Relaxed structures from a DFT study of AlClI2 adsorbed on Al/Co-terminated CoAl(110) precovered with 6.6 Cl per nm²

They can include metastable forms and reference structures, such as a clean host or a free molecule. Learned potentials proposed many of the starting structures, and made any amorphous part.

A slab (Al33Cl7Co32I2), relaxed in rev-vdW-DF2 with the first 32 atoms held:
74
Lattice="9.8332 0 0 -3.2777 9.2708 0 0 0 22.5" pbc="T T F"
Al 0 0 6
Co 2.458 0 6
Al 4.917 0 6
Co 7.375 0 6
Co -0.819 2.318 6
Al 1.639 2.318 6
Co 4.097 2.318 6
Al 6.555 2.318 6
Al -1.639 4.635 6
Co 0.819 4.635 6
Al 3.278 4.635 6
Co 5.736 4.635 6
Co -2.458 6.953 6
Al 0 6.953 6
Co 2.458 6.953 6
Al 4.917 6.953 6
Co 0.819 1.159 8.007
Al 3.278 1.159 8.007
Co 5.736 1.159 8.007
Al 8.194 1.159 8.007
Al 0 3.477 8.007
Co 2.458 3.477 8.007
Al 4.917 3.477 8.007
Co 7.375 3.477 8.007
Co -0.819 5.794 8.007
Al 1.639 5.794 8.007
Co 4.097 5.794 8.007
Al 6.555 5.794 8.007
Al -1.639 8.112 8.007
Co 0.819 8.112 8.007
Al 3.278 8.112 8.007
Co 5.736 8.112 8.007
Al 4.919 0.006 9.962
Co 7.354 0.005 10.034
Co -0.794 2.298 10.036
Al 1.652 2.328 10.015
Co 4.076 2.34 10.048
Al 6.555 2.32 9.983
Co 0.816 4.649 10.021
Al 3.278 4.636 10.028
Co 5.744 4.625 10.019
Al 8.191 4.631 9.986
Al -0.005 6.948 9.97
Co 2.476 6.942 10.017
Al 4.913 6.948 10.004
Co -0.796 9.262 10.034
Al 6.557 9.263 9.997
Co 7.35 6.96 10.053
Co 5.776 1.108 11.848
Co 0.787 8.139 11.821
Co 0.805 1.166 11.888
Co 7.333 3.5 11.873
Co -0.762 5.756 11.858
Co 5.772 8.079 11.906
Co 2.443 3.5 12.008
Co 4.127 5.791 11.976
Al 8.189 1.162 12.134
Al 0.009 3.474 12.109
Al 1.68 5.822 12.146
Al 3.281 1.177 12.176
Al 4.917 3.492 12.165
Al 6.533 5.777 12.193
Al -1.623 8.09 12.168
Al 3.287 8.057 12.179
Cl 4.967 1.586 13.91
Cl 8.316 2.955 13.9
Cl -1.646 6.3 13.912
Cl 1.398 7.575 13.908
Cl 4.966 8.86 13.942
Cl 1.602 0.443 13.962
Al 4.113 5.65 14.414
I 2.077 3.784 14.594
Cl 5.735 4.485 15.273
I 3.5 7.016 16.521

A slab (Al33Cl7Co32I2), relaxed in rev-vdW-DF2 with the first 32 atoms held:
74
Lattice="9.8332 0 0 -3.2777 9.2708 0 0 0 22.5" pbc="T T F"
Al 0 0 6
Co 2.458 0 6
Al 4.917 0 6
Co 7.375 0 6
Co -0.819 2.318 6
Al 1.639 2.318 6
Co 4.097 2.318 6
Al 6.555 2.318 6
Al -1.639 4.635 6
Co 0.819 4.635 6
Al 3.278 4.635 6
Co 5.736 4.635 6
Co -2.458 6.953 6
Al 0 6.953 6
Co 2.458 6.953 6
Al 4.917 6.953 6
Co 0.819 1.159 8.007
Al 3.278 1.159 8.007
Co 5.736 1.159 8.007
Al 8.194 1.159 8.007
Al 0 3.477 8.007
Co 2.458 3.477 8.007
Al 4.917 3.477 8.007
Co 7.375 3.477 8.007
Co -0.819 5.794 8.007
Al 1.639 5.794 8.007
Co 4.097 5.794 8.007
Al 6.555 5.794 8.007
Al -1.639 8.112 8.007
Co 0.819 8.112 8.007
Al 3.278 8.112 8.007
Co 5.736 8.112 8.007
Al -0.001 0.002 9.99
Co 7.368 0.012 10.015
Co -0.824 2.335 9.994
Al 1.632 2.335 9.995
Co 4.083 2.318 10.013
Al 6.54 2.306 9.978
Co 0.82 4.628 10.038
Al 3.281 4.626 10.001
Co 5.745 4.627 10.006
Al 8.192 4.635 10.006
Co 2.469 6.936 10.032
Co -2.444 6.968 10.035
Al 4.939 6.957 9.982
Co -0.819 9.255 10.034
Al 1.625 9.252 10.013
Al 0.011 6.962 10.062
Co 5.748 1.088 11.893
Co 0.803 1.17 11.917
Co 7.342 3.38 11.89
Co -0.915 5.803 11.935
Co 4.149 5.813 11.877
Co 5.796 8.11 11.894
Al 3.155 1.211 12.006
Co 2.47 3.491 11.985
Al 8.254 1.161 12.078
Al 0.004 3.439 12.149
Al 4.887 3.475 12.081
Al 1.664 5.738 12.067
Al 6.57 5.786 12.114
Co 0.871 8.125 12.072
Al 3.341 8.077 12.057
Al -1.641 8.136 12.325
Cl 4.442 0.545 13.736
Cl 6.396 3.011 13.889
Cl -0.652 4.82 13.945
Cl 4.649 8.901 13.905
Cl 5.11 5.817 13.958
Cl 1.767 6.911 14.002
Al 0.844 1.305 14.272
I 2.626 3.385 14.581
I -1.648 8.227 15.243
Cl -0.52 1.961 15.804

A slab (Al33Cl7Co32I2), relaxed in rev-vdW-DF2 with the first 32 atoms held:
74
Lattice="9.8332 0 0 -3.2777 9.2708 0 0 0 22.5" pbc="T T F"
Al 0 0 6
Co 2.458 0 6
Al 4.917 0 6
Co 7.375 0 6
Co -0.819 2.318 6
Al 1.639 2.318 6
Co 4.097 2.318 6
Al 6.555 2.318 6
Al -1.639 4.635 6
Co 0.819 4.635 6
Al 3.278 4.635 6
Co 5.736 4.635 6
Co -2.458 6.953 6
Al 0 6.953 6
Co 2.458 6.953 6
Al 4.917 6.953 6
Co 0.819 1.159 8.007
Al 3.278 1.159 8.007
Co 5.736 1.159 8.007
Al 8.194 1.159 8.007
Al 0 3.477 8.007
Co 2.458 3.477 8.007
Al 4.917 3.477 8.007
Co 7.375 3.477 8.007
Co -0.819 5.794 8.007
Al 1.639 5.794 8.007
Co 4.097 5.794 8.007
Al 6.555 5.794 8.007
Al -1.639 8.112 8.007
Co 0.819 8.112 8.007
Al 3.278 8.112 8.007
Co 5.736 8.112 8.007
Co 2.471 0.006 10.029
Co 7.384 0.006 10.035
Co -0.822 2.328 10.044
Al 1.638 2.315 10.027
Co 4.095 2.307 10.025
Al 6.547 2.327 9.986
Co 0.81 4.627 10.028
Al 3.277 4.629 9.997
Co 5.73 4.64 10.029
Al 8.194 4.631 9.986
Al 0.007 6.947 9.985
Co 2.466 6.941 10.023
Al 4.93 6.973 9.98
Co 7.367 6.954 10.033
Al 1.636 9.266 9.983
Al 6.55 9.265 9.997
Co 0.824 1.089 11.928
Co 5.646 1.2 11.861
Co 7.426 3.441 11.883
Co -0.754 5.735 11.868
Co 4.122 5.864 11.869
Co 0.778 8.136 11.878
Co 2.47 3.48 11.97
Co 5.724 8.109 12.009
Al 8.14 1.188 12.12
Al 4.861 3.498 12.147
Al 1.68 5.74 12.145
Al 6.611 5.752 12.108
Al -1.599 8.072 12.075
Al 3.22 8.155 12.091
Al 0.04 3.462 12.333
Al 3.253 1.179 12.352
Cl 9.737 0.265 13.799
Cl 4.95 6.724 13.766
Cl 6.568 0.641 13.895
Cl 6.408 3.828 13.916
Cl -1.568 6.56 13.898
Cl 1.534 7.271 13.917
Al 2.449 3.444 14.347
I 3.21 1.024 15.206
I -0.073 3.536 15.211
Cl 3.422 4.712 15.78

A slab (Al33Cl7Co32I2), relaxed in rev-vdW-DF2 with the first 32 atoms held:
74
Lattice="9.8332 0 0 -3.2777 9.2708 0 0 0 22.5" pbc="T T F"
Al 0 0 6
Co 2.458 0 6
Al 4.917 0 6
Co 7.375 0 6
Co -0.819 2.318 6
Al 1.639 2.318 6
Co 4.097 2.318 6
Al 6.555 2.318 6
Al -1.639 4.635 6
Co 0.819 4.635 6
Al 3.278 4.635 6
Co 5.736 4.635 6
Co -2.458 6.953 6
Al 0 6.953 6
Co 2.458 6.953 6
Al 4.917 6.953 6
Co 0.819 1.159 8.007
Al 3.278 1.159 8.007
Co 5.736 1.159 8.007
Al 8.194 1.159 8.007
Al 0 3.477 8.007
Co 2.458 3.477 8.007
Al 4.917 3.477 8.007
Co 7.375 3.477 8.007
Co -0.819 5.794 8.007
Al 1.639 5.794 8.007
Co 4.097 5.794 8.007
Al 6.555 5.794 8.007
Al -1.639 8.112 8.007
Co 0.819 8.112 8.007
Al 3.278 8.112 8.007
Co 5.736 8.112 8.007
Co 2.455 0.009 10.046
Al 9.823 0.011 9.988
Al 1.638 2.312 9.985
Co 4.088 2.309 10.025
Al 6.558 2.314 9.994
Co 9.008 2.322 10.031
Co 0.81 4.635 10.032
Al 3.284 4.629 9.983
Co 5.744 4.625 10.022
Al -1.626 4.656 9.983
Al -0.006 6.946 9.995
Al 4.913 6.949 9.981
Co -2.45 6.96 10.036
Co 2.469 6.959 10.027
Al 1.637 9.268 10.029
Co 4.095 9.263 10.025
Co 0.869 1.125 11.887
Co 2.523 3.415 11.866
Co 7.401 3.544 11.874
Co 4.053 5.819 11.874
Co 0.831 8.027 11.924
Co 5.637 8.152 11.861
Co 5.757 1.167 11.963
Co -0.823 5.796 12.008
Al 0.056 3.436 12.109
Al 4.96 3.423 12.134
Al 1.682 5.745 12.08
Al 6.498 5.837 12.092
Al -1.706 8.145 12.118
Al 8.147 1.179 12.165
Al 3.319 1.14 12.324
Al 3.246 8.133 12.348
Cl 8.245 4.386 13.773
Cl -0.166 7.267 13.794
Cl -0.117 1.484 13.937
Cl 1.718 4.206 13.907
Cl 4.794 4.947 13.906
Cl 6.517 7.568 13.896
Al 5.617 1.115 14.33
Cl 3.36 1.177 14.765
I 3.106 7.972 15.207
I 6.548 2.559 16.214

A slab (Al33Cl7Co32I2), relaxed in rev-vdW-DF2 with the first 32 atoms held:
74
Lattice="9.8332 0 0 -3.2777 9.2708 0 0 0 22.5" pbc="T T F"
Al 0 0 6
Co 2.458 0 6
Al 4.917 0 6
Co 7.375 0 6
Co -0.819 2.318 6
Al 1.639 2.318 6
Co 4.097 2.318 6
Al 6.555 2.318 6
Al -1.639 4.635 6
Co 0.819 4.635 6
Al 3.278 4.635 6
Co 5.736 4.635 6
Co -2.458 6.953 6
Al 0 6.953 6
Co 2.458 6.953 6
Al 4.917 6.953 6
Co 0.819 1.159 8.007
Al 3.278 1.159 8.007
Co 5.736 1.159 8.007
Al 8.194 1.159 8.007
Al 0 3.477 8.007
Co 2.458 3.477 8.007
Al 4.917 3.477 8.007
Co 7.375 3.477 8.007
Co -0.819 5.794 8.007
Al 1.639 5.794 8.007
Co 4.097 5.794 8.007
Al 6.555 5.794 8.007
Al -1.639 8.112 8.007
Co 0.819 8.112 8.007
Al 3.278 8.112 8.007
Co 5.736 8.112 8.007
Co 2.454 0 10.001
Al 1.641 2.315 9.993
Co 4.106 2.307 9.963
Al 6.568 2.339 9.961
Co 9.006 2.326 10.047
Al -1.632 4.634 9.999
Al 3.274 4.623 9.986
Co 5.72 4.651 10.005
Al 0.016 6.952 10.021
Co 2.446 6.951 10.033
Al 4.922 6.964 10.03
Al 1.631 9.249 9.986
Co 4.112 9.266 10.031
Al 6.544 9.258 10.031
Co 0.845 4.624 10.051
Co -2.451 6.947 10.067
Co 5.751 1.186 11.835
Co 0.875 1.116 11.893
Co 2.492 3.434 11.906
Co 7.417 3.444 11.891
Co 4.129 5.716 11.88
Co -0.807 5.775 11.909
Al 3.331 1.154 12.034
Co 0.844 8.113 12.004
Al 4.936 3.419 12.067
Al 6.538 5.734 12.121
Al -1.553 8.135 12.07
Al 3.246 8.124 12.057
Co 5.769 8.075 12.057
Al 8.16 1.17 12.152
Al 0.048 3.445 12.172
Al 1.67 5.777 12.203
Cl -0.068 1.71 13.928
Cl 6.606 4.166 13.953
Cl -0.068 5.043 13.983
Cl 3.289 5.899 13.959
Cl 7.19 7.394 13.963
Cl 4.469 8.67 13.972
Al 5.453 1.199 14.136
I 3.041 2.716 14.457
I 0.789 8.233 14.62
Cl 6.322 1.622 16.044

A slab (Al32Cl6Co32), relaxed in rev-vdW-DF2 with the first 32 atoms held:
70
Lattice="9.8332 0 0 -3.2777 9.2708 0 0 0 22.5" pbc="T T F"
Al 0 0 6
Co 2.458 0 6
Al 4.917 0 6
Co 7.375 0 6
Co -0.819 2.318 6
Al 1.639 2.318 6
Co 4.097 2.318 6
Al 6.555 2.318 6
Al -1.639 4.635 6
Co 0.819 4.635 6
Al 3.278 4.635 6
Co 5.736 4.635 6
Co -2.458 6.953 6
Al 0 6.953 6
Co 2.458 6.953 6
Al 4.917 6.953 6
Co 0.819 1.159 8.007
Al 3.278 1.159 8.007
Co 5.736 1.159 8.007
Al 8.194 1.159 8.007
Al 0 3.477 8.007
Co 2.458 3.477 8.007
Al 4.917 3.477 8.007
Co 7.375 3.477 8.007
Co -0.819 5.794 8.007
Al 1.639 5.794 8.007
Co 4.097 5.794 8.007
Al 6.555 5.794 8.007
Al -1.639 8.112 8.007
Co 0.819 8.112 8.007
Al 3.278 8.112 8.007
Co 5.736 8.112 8.007
Al 0.001 0 9.995
Co 2.453 0.007 10.02
Al 4.917 0 10.008
Co 7.384 0.001 10.011
Al 1.629 2.324 10.002
Co 4.088 2.32 10.02
Al 6.551 2.308 10.043
Co 9.006 2.314 10.02
Al -1.637 4.634 9.958
Co 0.82 4.644 10.02
Al 3.278 4.635 9.995
Co 5.737 4.627 10.02
Co 2.461 6.944 10.01
Al 4.924 6.947 10.003
Co -2.45 6.955 10.02
Al 0.008 6.961 10.043
Co 0.855 1.098 11.906
Co 2.527 3.462 11.906
Co 7.44 3.551 11.901
Co -0.869 5.708 11.9
Co 4.046 5.797 11.913
Co 5.716 8.159 11.913
Co 5.728 1.062 11.994
Co 0.907 8.151 11.993
Al 3.224 1.196 12.099
Al 8.144 1.202 12.15
Al 0.066 3.43 12.089
Al 4.988 3.428 12.124
Al 1.581 5.826 12.15
Al 6.506 5.829 12.094
Al -1.569 8.061 12.124
Al 3.342 8.066 12.058
Cl -1.637 4.634 13.813
Cl 4.561 0.248 13.873
Cl -0.137 1.584 13.945
Cl 1.738 4.235 13.945
Cl 4.841 5.009 13.94
Cl 6.724 7.672 13.94
